First-principles data

With r²SCAN, we obtain for Sm3YS4 in Pm-3m a ΔHf of -2.29 eV per atom.
Calculations on monoclinic Ge3Se7 in C2 with r2SCAN+rVV10 yield a ΔHf of -0.26 eV per atom.
Calculations on monoclinic MgZn2Be2Te5 in Pc with r2SCAN+rVV10 yield a ΔHf of -0.57 eV per atom.
With r2SCAN+rVV10, we obtain for monoclinic ZrSiSe4 in P21/c a ΔHf of -1.02 eV per atom.
Calculations on orthorhombic Y2Zn2Se5 in Pmn21 with r2SCAN+rVV10 yield a ΔHf of -1.54 eV per atom.
Calculations on triclinic Sr4Y2(Se2)(P2Se6)Se4 in P-1 with r²SCAN yield a ΔHf of -1.49 eV per atom.
With r2SCAN+rVV10, we obtain for YAgTa2Te6 in Cm a ΔHf of -0.56 eV per atom.
Calculations on Fe4AlGeSi4 in P4/mmm with r²SCAN yield a ΔHf of -0.18 eV per atom.
With r²SCAN, we obtain for CuPO3 in Pma2 a ΔHf of -1.64 eV per atom.
Calculations on Sr3PtTe4 in P-1 with r²SCAN yield a ΔHf of -1.35 eV per atom.
With r²SCAN, we obtain for Hf3Mn2GaN in Imma a ΔHf of -0.83 eV per atom.
Experiment gives AuSe (C2/m) a formation enthalpy of -3.9 kJ/mol (β, 298 K). Calculations on monoclinic AuSe in C2/m with r²SCAN yield a ΔHf of -0.13 eV per atom.
With rev-vdW-DF2, we obtain for NO2 in R-3 a ΔHf of -0.17 eV per atom.
Calculations on orthorhombic La5Rh3Se2 in Cmmm with r²SCAN yield a ΔHf of -1.26 eV per atom.
With r2SCAN+rVV10, we obtain for AlNbIrTe5 in P-1 a ΔHf of -0.29 eV per atom.
With r²SCAN, we obtain for Sr2Mg3S5 in Pnnm a ΔHf of -1.82 eV per atom.
Calculations on triclinic Na6Mn3Si2O10 in P1 with r2SCAN+U yield a ΔHf of -2.25 eV per atom.
With r2SCAN+rVV10, we obtain for monoclinic Ag2InSbO6 in P2/m a ΔHf of -1.09 eV per atom.
With r2SCAN+U, we obtain for Cu5Al3F24 in P2/m a ΔHf of -2.41 eV per atom.
With r2SCAN+rVV10, we obtain for rhombohedral MnFeSe2I in R3m a ΔHf of -0.57 eV per atom.
With r2SCAN+rVV10, we obtain for orthorhombic MnCuZnP2 in Pnma a ΔHf of -0.30 eV per atom.
Calculations on Bi2Ge2S5 in P21/m with r2SCAN+rVV10 yield a ΔHf of -0.33 eV per atom.
Calculations on orthorhombic CaMgRh2O5 in Pmc21 with r²SCAN yield a ΔHf of -1.91 eV per atom.
Calculations on monoclinic SrCu2Sn2Bi4 in P21/m with r²SCAN yield a ΔHf of -0.19 eV per atom.
With r²SCAN, we obtain for Mn4Zn5Ga in P4/m a ΔHf of -0.09 eV per atom.
Calculations on cubic Y3Al3V2O12 in Ia-3d with r2SCAN+U yield a ΔHf of -3.44 eV per atom.
With r²SCAN, we obtain for Nb2In in I4/mmm a ΔHf of -0.05 eV per atom.
With r²SCAN, we obtain for triclinic Ge3MoN3 in P-1 a ΔHf of -0.19 eV per atom.
Calculations on monoclinic Tl2MoO6 in C2/c with r²SCAN yield a ΔHf of -1.36 eV per atom.
Calculations on monoclinic Sr3Sc3Sb4 in Cm with r²SCAN yield a ΔHf of -1.02 eV per atom.
Calculations on cubic antiperovskite Mg3AsN with r²SCAN yield a ΔHf of -0.89 eV per atom.
With r2SCAN+U, we obtain for orthorhombic MgV3O7 in Pnma a ΔHf of -2.57 eV per atom.